DFT results

GGA-PBEsol gives Sc4GaSeS2 (P2/m) a frequency of the lowest Γ-point optical mode (negative values denote imaginary frequencies) of 109.5 cm⁻¹. r²SCAN gives trigonal Ti6N6TeS2 (#162) a ΔEf of -1.46 eV atom⁻¹. r²SCAN+D3(BJ) predicts that hexagonal Cu3BiO4 (#194) (remark: doubtful) has a near-EF spin polarization of -72.69 %. HSE06 gives CdAsP (C2) a theoretical minimum direct energy gap of 1.777 eV. r²SCAN predicts that monoclinic AlGaIn6N6Sb2 (#8) (constrained to the AlGaIn6N6As2 lattice) has an average distance from each atom to its closest neighbor of 2.108 Å and an average distance from the Sb site to its 4 nearest neighbors of 2.639 Å. optPBE-vdW gives monoclinic Ca2AgBiS4 (#10) a ΔEf of -1.31 eV atom⁻¹. optB88-vdW gives ScBi2Se4 (R-3m) a mean atomic volume of 27.7 A^3/atom. HSE06 gives rhombohedral Co4NiVS8 (#160) (remark: doubtful) a highest spin moment of any atom of 2.423 Bohr magnetons. MN12-L predicts that SrTa2O6 (P4/mmm) (remark: doubtful) has an electron band mass of 0.43 m0. GLLB-SC gives trigonal CaK2Se2 (#164) (+0.8% biaxial strain parallel to (10-10)) an electron band mass of 0.33 m0. GGA-PBEsol predicts that trigonal ordered Sn0.25Si0.75C2 (#156) has an average DOS within approximately ±0.4 eV of the Fermi level of 0.100 states/eV per atom. SevenNet-l3i5 (machine-learned potential) predicts that tetragonal BaCdBiF (#129) has an arithmetic mean of the Voigt and Reuss shear moduli of 10.69 GPa, a Young's modulus (Voigt–Reuss–Hill average) of 29.92 GPa, a stiffness matrix element C11 of 80.83 GPa, a stiffness matrix element C12 of 37.67 GPa, a stiffness matrix element C13 of 40.00 GPa and a stiffness matrix element C33 of 57.74 GPa. SCAN+rVV10 predicts that orthorhombic WTi2Al3 (#38) (-2.4% uniaxial strain parallel to [001]) has a theoretical band-gap energy of 0.00 eV. GGA-PBEsol predicts that monoclinic Ti6Si2BC (#12) (+1% biaxial strain parallel to (001)) has an average DOS within approximately ±0.2 eV of the Fermi level of 0.671 states/eV per atom, an E_strained − E_unstrained of 2.604 meV atom⁻¹ and an average of the two in-plane principal stresses (tension taken as positive) of 3.035 GPa. MACE-MPA-0 (machine-learned potential) gives orthorhombic TaMoPt4 (#47) a frequency of the lowest Γ-point optical mode (negative values denote imaginary frequencies) of 73.46 cm⁻¹. HSE06 predicts that triclinic Sr4PSbICl (#2) (ordered P-1 structure) (remark: doubtful: it includes the strain energy of another functional's geometry) has a total energy with respect to the P2/m-ordered phase of -7.195 meV atom⁻¹. mBEEF gives kotulskite (palladium monotelluride) an average DOS within approximately ±0.2 eV of the Fermi level of 0.500 states/eV per atom and a mean Fermi velocity ⟨vF⟩ of 6.066 10⁵ m/s. r²SCAN predicts that rhombohedral TaCoSi (#166) (remark: doubtful: the gap is so narrow that the bands may be inverted) has a hole effective mass (harmonic mean over directions) of 1.263 m0. GGA-PBEsol predicts that tetragonal Rb2VSeCl5 (#107) (constrained to the Rb2NbSeCl5 lattice) has an absorption edge at α = 10 μm⁻¹ of 1.503 eV, a reflectivity at 589 nm of 34.53 %, an index of refraction at 589 nm of 1.835, an absorption index k at 589 nm of 1.782, an index of refraction at 193 nm of 1.507 and an absorption index k at 193 nm of 0.312. HSE06 predicts that rhombohedral RuCoNi2Si8 (#166) (-2% uniaxial strain parallel to [1-100]) has an average DOS within approximately ±0.4 eV of the Fermi level of 0.208 states/eV per atom. GGA-PBEsol predicts that trigonal Cd5ZnSSe5 (#156) (-3% biaxial strain parallel to (0001)) has a hole effective mass (harmonic mean over directions) of 0.158 m0 and an average of the two in-plane principal stresses (tension taken as positive) of -2.676 GPa. GGA-PBEsol predicts that rhombohedral AgF2H (#166) has an electron band mass of 0.55 m0. r²SCAN gives monoclinic PbMg2SeTe2 (#8) an average distance from the Mg site to its 4 nearest neighbors of 2.717 Å. GGA-PBEsol predicts that tetragonal CsRb2ReO4 (#113) has a ΔEf of -1.69 eV atom⁻¹.